DFT results

Cs4KRb3Hg4Te4 (P222)
functional: HSE06
calculated band gap: 2.45 eV